{"compound": "InBNP", "space_group": "P3m1, trigonal", "system": "external pressure of 12 GPa", "method": "PBE", "remark": "without LO-TO splitting", "top zone-centre optical mode [1/cm]": 969}
{"compound": "Pb4SnSSe4", "space_group": "C2/m, monoclinic", "method": "PET-OMat-S (machine-learned potential)", "V/N [Å³/atom]": 29.0}
{"compound": "wurtzite aluminum arsenide", "space_group": "P63mc, hexagonal", "system": "constrained to the GaAs lattice", "method": "PBE", "hole conductivity effective mass (directional harmonic mean) [m₀]": 0.261, "Voigt–Reuss–Hill shear modulus [GPa]": 38.24, "polycrystalline Young's modulus (Hill) [GPa]": 95.33, "single-crystal elastic constant C11 [GPa]": 118.9, "single-crystal elastic constant C12 [GPa]": 40.57, "measured": "unstrained AlAs (F-43m): shear modulus = 44 GPa, Young's modulus = 116 GPa"}
{"compound": "SnSiO4", "space_group": "P63mc, hexagonal", "method": "PBEsol", "V/N [Å³/atom]": 22.5}
{"compound": "WReO6", "space_group": "P4/mmm", "system": "+2% uniaxial strain along [001]", "method": "AM05", "density of states N(E) averaged over approximately EF ± 0.2 eV [states/eV per atom]": 0.166, "energy relative to the unstrained structure [meV per atom]": 10.53, "σ (uniaxial, tension positive) [GPa]": 11.95}
{"compound": "gamma-GeTe", "space_group": "Pnma", "method": "rev-vdW-DF2", "ρ [g cm⁻³]": 6.151, "⟨dNN⟩ [Å]": 2.907, "lattice constant a [Å]": 12.00, "b-axis lattice constant [Å]": 4.227, "unit cell dimension c [Å]": 4.263, "d_min(Ge–any atom) [Å]": 2.907, "measured": "GeTe (R3m): density = 6.2 g/cm³ (approximate)"}
{"compound": "Pb3CdS2Te2", "space_group": "P4/mmm", "method": "SCAN", "remark": "doubtful", "density of states N(E) averaged over approximately EF ± 0.2 eV [states/eV per atom]": 0.099}
{"compound": "Zn2BeSSe2", "space_group": "P3m1, trigonal", "method": "r2SCAN", "ρ [g cm⁻³]": 4.577, "⟨dNN⟩ [Å]": 2.308, "lattice constant a [Å]": 3.826, "unit cell dimension c [Å]": 9.440, "mean Be-site bond distance (CN = 4) [Å]": 2.270}
{"compound": "Sr2Hf2Pb2Bi", "space_group": "Cc", "method": "PET-OMAD-S (machine-learned potential)", "remark": "without LO-TO splitting", "top zone-centre optical mode [1/cm]": 159}
{"compound": "Pt2PdFe", "space_group": "P4/mmm, tetragonal", "system": "constrained to the FePdNi2 lattice", "method": "revTPSS", "density of states N(E) averaged over approximately EF ± 0.2 eV [states/eV per atom]": 0.989, "electron spin polarization in an energy window around EF [%]": -37.02, "largest on-site spin moment [μ_B]": 2.907}
{"compound": "Ga4Te2SeS", "space_group": "P3m1, trigonal", "method": "MACE-MPA-0+D3(BJ) (machine-learned potential)", "bulk modulus K [GPa]": 33}
{"compound": "InGaBAs3", "space_group": "P3m1", "method": "PBE", "density of states N(E) averaged over approximately EF ± 0.2 eV [states/eV per atom]": 0.052}